Simulation summary

Formula & Space group & Theory & Span between the two doping limits [eV] \\
\hline
Zn$_2$GaSe$_3$Br & Pm & derived from HSE06, and from the study of doping limits (r²SCAN+rVV10, against HSE06's band edges) & 1.19 \\